- α-cristobalite SiO<sub>2</sub>(101) surface with 4.9 single silanol groups per nm², band of the O-H stretch of weakly hydrogen-bonded OH bonded to Si (the lower in wavenumber of 2 such; one mode per cell) at the reacting site after the step Sn-O-H* + HfCl4 → Sn-O-HfCl3* + HCl (earlier: SnCl4 binds at O-H and loses Cl as HCl, then H2O replaces the grafted group's Cl with OH, releasing HCl (three times)), slab model with a cell area of 1.6 nm²: r²SCAN+rVV10 (remark: the product may have lower forms) mean length of the stretching bonds 0.967 Å, Cartesian force constant between the bond's two atoms (along the bond) 46.8 eV/Å², hydrogen-bond length from H to Cl 2.40 Å